aluminum nitride, pair made of a Si-for-Al substitution and a missing N atom, charge -1, spin 1/2, about Cs symmetry, nucleus: Al with 4 N at 1.89 to 1.91 Å, 3.33 Å from the atom with the most spin, mean of 2 alike by r2SCAN on HSE06 geometries => ²⁷Al C_Q -2.33 MHz, Voronoi spin population of the atom 0.006 electrons